Calculated properties

amorphous InGaZnO$_{4}$, O atom (neighbours Zn at 1.95 Å (which has 4 O), In at 2.07 Å (5 O), In at 2.12 Å (6 O); 2.51 Å from the defect) at interstitial H (charge -1; as H on metal; nearest metals Zn at 1.7 Å, Zn at 1.8 Å, In at 2.2 Å, Zn at 2.5 Å and In at 3.2 Å) by HSE06 ΔSCF on r2SCAN geometries (remark: not checked against measurements; a learned potential made the glass; usually not the lowest form at this charge; without the cell's charged background, about 0.2 eV higher per unit of positive charge) => core-level O 1s binding-energy shift (relative to its element's mean in the defect-free film) -0.99 eV
amorphous multicomponent oxide with In, Ga and Zn cations in a mole ratio of 4:2:3, O atom (neighbours Ga at 1.80 Å (which has 4 O), Zn at 2.08 Å (4 O), In at 2.12 Å (5 O)), pristine structure from quench run 6 by LAK ΔSCF on r2SCAN geometries (remark: not checked against measurements; a learned potential made the glass) => core-level O 1s binding-energy shift (relative to its element's mean in the defect-free film) 0.26 eV
α-cristobalite SiO2(101) with 4.9 single silanols per nm², O atom (in a molecule with no bond to the surface; bonded to H and C; accepting 2 H bonds from O, donating an H bond to O) of intact adsorbed iPrOH, coverage 0.61 per nm² by PBEsol ΔSCF on r2SCAN+rVV10 geometries (remark: not checked against measurements) => core-level O 1s binding-energy shift (relative to O bonded to H and C in gaseous iPrOH) 0.12 eV
pristine Rh(111), O atom (bonded to C, and to Rh of the surface; one of 3 alike) of intact adsorbed dicobalt hexacarbonyl tert-butylacetylene, 1.01 nm⁻² coverage by PBEsol ΔSCF on r2SCAN+rVV10 geometries (remark: not checked against measurements; at best metastable, as a reacted form is lower) => core-level O 1s binding-energy shift (relative to O bonded to C in gaseous CCTBA, after adding the adsorbate-free surface's work function) -3.30 eV
amorphous multicomponent oxide with In, Ga and Zn cations in a mole ratio of 2:1:1, O atom (of a hydroxyl; neighbours In at 2.17 Å (which has 5 O), In at 2.29 Å (6 O), In at 2.37 Å (6 O); H at 0.986 Å; 0.99 Å from the defect) at interstitial H (charge +1; as a hydroxyl; nearest metals In at 2.5 Å, Ga at 2.7 Å, In at 2.7 Å, In at 2.8 Å and In at 3.1 Å) by r2SCAN ΔSCF (remark: a learned potential made the glass; without the cell's charged background, about 0.2 eV higher per unit of positive charge) => core-level O 1s binding-energy shift (relative to its element's mean in the defect-free film) 1.71 eV
Si(111)–SiO$_{2}$ interface, O atom (bonded to 2 Si at 1.60 to 1.65 Å with an angle of 151°; 3.9 Å from the defect's centre; 0.9 Å into the amorphous SiO2 from the interface) at a Si dangling bond (backed by three Si, a centre of the Pb family) (charge 0; spin moment 1 μB; 0.8 Å into the Si from the interface) in a stack by r2SCAN ΔSCF on HSE06 geometries (remark: atoms' shifts narrowly missed their lab check; one small model of the interface; the mean of any spin-split line) => core-level O 1s binding-energy shift (relative to the same atom without the defect) -0.01 eV
hydroxylated ($\bar{1}$11) face of monoclinic-phase HfO$_{2}$ bearing 2.3 terminal and 2.3 bridging OH groups per square nanometer, O atom (bonded to H and C, and to Hf of the surface; donating an H bond to O) of intact adsorbed EtOH, 0.76 nm⁻² coverage by HSE06 ΔSCF on r2SCAN+rVV10 geometries (remark: not checked against measurements) => core-level O 1s binding-energy shift (relative to O bonded to H and C in gaseous EtOH) -0.93 eV